First-principles data

With transition-state theory on rev-vdW-DF2//r2SCAN+rVV10 (no better than guessing on published processes), we obtain for the initial uptake of MoCl5 after the inhibitor bis(dimethylamino)dimethylsilane (100 Pa; a layer with a one-molecule gap in each cell wherever it stays) on bare Mo(110) versus amorphous Si3N4 with 4.3 NH2 and 4.3 NH per nm² (precursor at 10 Pa) (remark: this method missed its lab check on sticking probabilities; first steps on ideal surfaces, not a film's selectivity; one patch of a glass that a learned potential made; the limits are for a further step that takes 1 s or no time; the slab has a lower form; this approach missed its lab check on selectivity; uptake on Mo(110) is rough; uptake on Si3N4 may be too high) a log10 uptake-rate ratio, Mo(110) over Si₃N₄, at 550 °C (lower bound) of 0.4 and an upper limit of log10 of the uptake rate on Mo(110) over that on Si₃N₄ at 550 °C of 1.4.